Calculated properties

Task: estimate the r2SCAN result for orthorhombic TiV2C (010) (space group Cmcm) (film 8.6 angstroms in thickness).
Answer: work function 3.92 eV

Task: estimate the LDA+U result for tetragonal Rb2NaMnF6 (100) (space group I4/mmm) (film 11.7 angstroms in thickness).
Answer: highest spin magnetic moment among all atomic sites 3.713 μ_B

Q: What does PBEsol give for orthorhombic Mg2CdS2Se (space group Cmc2_1)?
A: The isotropic aggregate V_S is 2.183 km s⁻¹ and the Debye temperature from elastic wave velocities is 252.7 K.

Q: What does OFR2 give for hexagonal Hf2Zr3Sb3 (space group P6_3/mcm)?
A: The mean density of states in a window of roughly ±0.4 eV centred on E_F is 0.834 states/eV per atom.

Q: What does LDA give for orthorhombic Ni3Sn2Sb (110) (space group Cmcm) (film 17.7 angstroms in thickness)?
A: The mean density of states in a window of roughly ±0.2 eV centred on E_F is 0.584 states/eV per atom.

Q: What does r2SCAN give for rhombohedral CdHg3Se3S (space group R3m)?
A: The atomic volume is 28.6 Å^3/atom.

Q: What does vdW-DF-cx give for the neutral S self-interstitial (S_{i}) in monoclinic Pb2CdSn2S5 (space group C2/m) (pure-element reservoirs, 30-atom supercell) (remark: doubtful: it includes the strain energy of another functional's geometry)?
A: The formation enthalpy is 1.04 eV.

Task: estimate the BEEF-vdW result for InCl3 (space group C2/m).
Answer: compression modulus 15 GPa

Task: estimate the r2SCAN+D3(BJ) result for a Cl atom occupying a Se lattice site (Cl_{Se}) (site 2 of 3) in monoclinic Hf4S3Se3Te2 (space group Cm) (1 of 6 replaced).
Answer: mean density of states in a window of roughly ±0.4 eV centred on E_F 0.256 states/eV per atom

Q: What does PBEsol give for monoclinic SrLaCa2Au4Ga4 (space group C2/m)?
A: The mean density of states in a window of roughly ±0.4 eV centred on E_F is 0.599 states/eV per atom and the alloy formation enthalpy from the P-3m1 parent compounds SrCaAu2Ga2 and LaCaAu2Ga2 is 5.722 meV per atom.

Task: estimate the r2SCAN result for triclinic ordered InAs0.5Sb0.5 (space group P1).
Answer: unit-cell parameter a 4.480 Å, length of lattice vector b 7.752 Å and unit-cell parameter c 7.760 Å

Q: What does r2SCAN give for AuCu3-type UPb3 (111) (space group Pm-3m) (film 10.9 angstroms in thickness) (remark: not the ground state; doubtful)?
A: The work function is 3.74 eV.

Q: What does HSE06 give for orthorhombic AuRhGeSe4 (space group Imma)?
A: The atomic volume is 21.4 Å^3/atom.

Q: What does LDA give for neutral Cu on the Co site (Cu_{Co}) in rhombohedral Co3Cu3S8 (space group R-3m) (pure-element reservoirs, 28-atom supercell) (remark: doubtful: it includes the strain energy of another functional's geometry)?
A: The formation enthalpy is 1.69 eV.

Task: estimate the r2SCAN result for an As atom occupying an O lattice site (As_{O}) (next to 4 Ca) in pyrochlore Ca2Ta2O7 (1 of 28 replaced).
Answer: calculated largest eigenvalue gap in the neighborhood of the Fermi level 1.383 eV and calculated HOMO-LUMO energy gap ΔE_HL 0.000 eV

Q: What does rVV10 give for a freestanding sheet of monoclinic WSnS4 (space group Cm) (layer count 4)?
A: The mean density of states in a window of roughly ±0.2 eV centred on E_F is 0.354 states/eV per atom.

Task: estimate the PBEsol result for a vanadium atom occupying a Ta lattice site in tetragonal Mg3TaPd4 (space group P4/mmm) (1 of 4 replaced).
Answer: substitutional energy 0.43 eV

Task: estimate the r2SCAN result for a Pb atom occupying an In lattice site (Pb_{In}) in hexagonal Mg3In (space group P6_3/mmc) (1 of 12 replaced) (remark: doubtful).
Answer: substitutional energy 0.15 eV

Q: What does LDA give for Nb4C2SiSn (space group P-6m2)?
A: The mean density of states in a window of roughly ±0.4 eV centred on E_F is 0.484 states/eV per atom.

Q: What does MACE-MPA-0 (machine-learned potential) give for orthorhombic AcBr2I (110) (space group Cmcm) (film 8.9 angstroms in thickness)?
A: The surface formation energy is 0.29 J/m².

Task: estimate the MACE-MPA-0+D3(BJ) (machine-learned potential) result for a neutral O vacancy (V_{O}) (site 4 of 4) in monoclinic Hf3GeO8 (space group P2/m) (pure-element reservoirs, 24-atom supercell).
Answer: formation enthalpy 6.19 eV

Task: estimate the r2SCAN result for neutral As on the P site (As_{P}) (site 3 of 3) in orthorhombic Ga6AlP3As4 (space group Imm2) (pure-element reservoirs, 28-atom supercell).
Answer: formation enthalpy 0.12 eV

Task: estimate the r2SCAN result for a S atom occupying a Se lattice site (S_{Se}) in hexagonal Hf4AlC2Se (space group P-6m2) (1 of 4 replaced).
Answer: unit-cell parameter a 3.343 Å, unit-cell parameter c 13.30 Å, average distance from the dopant site to its 6 nearest neighbors 2.700 Å and atomic volume change ΔΩ/Ω_0 -0.737 %

Task: estimate the LDA result for Cl substituting for S in Cs2CdS2 (space group Ibam) (1 in 12) (remark: doubtful: the moment doesn't fit the electron count, so bands are partly filled on this k-mesh).
Answer: total magnetization of the cell 0.889 μ_B and highest spin magnetic moment among all atomic sites 0.230 μ_B